With PET-OMat, by classical dynamics, we obtain for tetragonal Nb$_{8}$Mn in I4/mmm (element: Nb, temperature: 1500, vacancies: 2) a log10 of Nb's tracer diffusion coefficient (or its upper limit) at 1500 K with 2% of its sites empty, in dynamics under a universal potential of -6.56 cm²/s and an activation energy of Nb's diffusion with 2% of its sites empty, in dynamics under a universal potential of 0.78 eV.